Simulation summary

Calculations on Rb11O5Br in C2/m with r2SCAN+rVV10 yield a mean Bader charge (Rb) of 0.75 e, a mean Bader charge (O) of -1.48 e and a mean Bader charge (Br) of -0.84 e.

With DFT-r2SCAN, we obtain for Ba2 F4 O3 W1 in Cc, No. 9 a mean Bader charge (Ba) of 1.73 e, a mean Bader charge (W) of 3.14 e, a mean Bader charge (O) of -1.10 e and a mean Bader charge (F) of -0.82 e.

With DFT-r2SCAN, we obtain for In1 Pd4 Ti5 in Pmmm, No. 47 a mean Bader charge (Ti) of 1.20 e, a mean Bader charge (Pd) of -1.30 e and a mean Bader charge (In) of -0.78 e.

Calculations on Fe1 La2 Mg4 Pt1 in Amm2, No. 38 with DFT-r2SCAN yield a mean Bader charge (La) of 1.09 e, a mean Bader charge (Mg) of 1.00 e, a mean Bader charge (Fe) of -2.92 e and a mean Bader charge (Pt) of -3.24 e.

Calculations on Ga2 Rh3 V1 in P4/mmm, No. 123 with DFT-r2SCAN yield a mean Bader charge (V) of 1.15 e, a mean Bader charge (Rh) of -0.81 e and a mean Bader charge (Ga) of 0.63 e.

Calculations on ThCr2Si2-type BaNi2As2 with DFT-r2SCAN yield a mean Bader charge (Ba) of 1.31 e, a mean Bader charge (Ni) of 0.04 e and a mean Bader charge (As) of -0.70 e.

Calculations on I3 Y2 in C2/m, No. 12 with r2SCAN+rVV10 yield a mean Bader charge (Y) of 1.09 e and a mean Bader charge (I) of -0.72 e.

Calculations on Sm2 Tl1 in Pmmn, No. 59 with DFT-r2SCAN yield a mean Bader charge (Sm) of 1.00 e and a mean Bader charge (Tl) of -1.99 e.

Calculations on CaAgAl in Imma with DFT-r2SCAN yield a mean Bader charge (Ca) of 1.32 e, a mean Bader charge (Ag) of -1.21 e and a mean Bader charge (Al) of -0.11 e.

With DFT-r2SCAN, we obtain for Cu1 Er2 Ge6 in Amm2, No. 38 a mean Bader charge (Er) of 1.57 e, a mean Bader charge (Cu) of -0.40 e and a mean Bader charge (Ge) of -0.46 e.

With DFT-r2SCAN, we obtain for Li2BeH4 (lithium tetrahydroberyllate) in P21/c, No. 14 a mean Bader charge (Li) of 0.89 e, a mean Bader charge (Be) of 1.62 e and a mean Bader charge (H) of -0.85 e.

With DFT-r2SCAN, we obtain for Ni2 Pd1 Y4 in I-42d, No. 122 a mean Bader charge (Y) of 1.49 e, a mean Bader charge (Ni) of -1.98 e and a mean Bader charge (Pd) of -2.01 e.

With r2SCAN+rVV10, we obtain for Br8 Cd1 Cs6 in Fm-3m, No. 225 a mean Bader charge (Cs) of 0.84 e, a mean Bader charge (Cd) of 1.11 e and a mean Bader charge (Br) of -0.77 e.

Calculations on Cu1 Y2 in C2/m, No. 12 with DFT-r2SCAN yield a mean Bader charge (Y) of 0.94 e and a mean Bader charge (Cu) of -1.88 e.

With DFT-r2SCAN, we obtain for Cr5 Sb4 in I4/m, No. 87 a mean Bader charge (Cr) of 0.58 e and a mean Bader charge (Sb) of -0.72 e.

With DFT-r2SCAN, we obtain for Au1 Bi3 O6 in P2/m, No. 10 a mean Bader charge (Bi) of 1.95 e, a mean Bader charge (Au) of 1.10 e and a mean Bader charge (O) of -1.16 e.

With DFT-r2SCAN, we obtain for Ga8 Pd2 Pt1 in C2/m, No. 12 a mean Bader charge (Pd) of -0.72 e, a mean Bader charge (Pt) of -1.27 e and a mean Bader charge (Ga) of 0.34 e.

With r2SCAN+rVV10, we obtain for B4 H16 Hf1 in P-43m, No. 215 a mean Bader charge (Hf) of 2.33 e, a mean Bader charge (B) of 1.75 e and a mean Bader charge (H) of -0.58 e.

Calculations on Ag1 Ba1 Se3 Y1 in P21/m, No. 11 with r2SCAN+rVV10 yield a mean Bader charge (Ag) of 0.15 e, a mean Bader charge (Ba) of 1.46 e, a mean Bader charge (Y) of 1.96 e and a mean Bader charge (Se) of -1.19 e.

With DFT-r2SCAN, we obtain for Au1 Ca5 Pt2 in I4/mcm, No. 140 a mean Bader charge (Ca) of 1.29 e, a mean Bader charge (Pt) of -2.01 e and a mean Bader charge (Au) of -2.40 e.

With DFT-r2SCAN, we obtain for B1 Ba2 Pt6 Sb1 in R-3m, No. 166 a mean Bader charge (Ba) of 1.34 e, a mean Bader charge (Pt) of -0.56 e, a mean Bader charge (B) of 0.26 e and a mean Bader charge (Sb) of 0.44 e.

With DFT-r2SCAN, we obtain for Li3Mn2PaSe6 in C2/m a mean Bader charge (Li) of 0.90 e, a mean Bader charge (Mn) of 1.19 e, a mean Bader charge (Pa) of 2.18 e and a mean Bader charge (Se) of -1.21 e.

Calculations on SrPbMnCl6 in P-31c with r2SCAN+U+rVV10 yield a mean Bader charge (Sr) of 1.63 e, a mean Bader charge (Pb) of 1.38 e, a mean Bader charge (Mn) of 1.47 e and a mean Bader charge (Cl) of -0.75 e.

Calculations on Au1 Pt1 Zn1 in Amm2, No. 38 with DFT-r2SCAN yield a mean Bader charge (Pt) of -0.44 e, a mean Bader charge (Au) of -0.27 e and a mean Bader charge (Zn) of 0.70 e.

With DFT-r2SCAN, we obtain for K3ScV2O8 in P-3m1 a mean Bader charge (K) of 0.86 e, a mean Bader charge (Sc) of 2.16 e, a mean Bader charge (V) of 2.24 e and a mean Bader charge (O) of -1.15 e.

Calculations on C2 Sb1 Se1 Zr4 in P-6m2, No. 187 with DFT-r2SCAN yield a mean Bader charge (Zr) of 1.71 e, a mean Bader charge (C) of -2.22 e, a mean Bader charge (Sb) of -1.10 e and a mean Bader charge (Se) of -1.31 e.

With r2SCAN+rVV10, we obtain for As2 Mn1 Sr2 in Cmc21, No. 36 a mean Bader charge (Sr) of 1.40 e, a mean Bader charge (Mn) of 0.74 e and a mean Bader charge (As) of -1.77 e.

With DFT-r2SCAN, we obtain for MgIr3Ga2 in P4/mmm a mean Bader charge (Mg) of 1.63 e, a mean Bader charge (Ir) of -1.13 e and a mean Bader charge (Ga) of 0.89 e.

Calculations on Au1 Ca2 Sn1 in Amm2, No. 38 with DFT-r2SCAN yield a mean Bader charge (Ca) of 1.38 e, a mean Bader charge (Au) of -1.47 e and a mean Bader charge (Sn) of -1.28 e.

With DFT-r2SCAN, we obtain for Cr2 Ni1 Te4 in Fd-3m, No. 227 a mean Bader charge (Ni) of 0.16 e, a mean Bader charge (Cr) of 0.96 e and a mean Bader charge (Te) of -0.52 e.

Calculations on Ga2 Li3 Pd4 in P-3m1, No. 164 with DFT-r2SCAN yield a mean Bader charge (Li) of 0.85 e, a mean Bader charge (Pd) of -0.80 e and a mean Bader charge (Ga) of 0.34 e.

With DFT-r2SCAN, we obtain for Ca2PtAs2 in C2/m a mean Bader charge (Ca) of 1.43 e, a mean Bader charge (Pt) of -1.10 e and a mean Bader charge (As) of -0.88 e.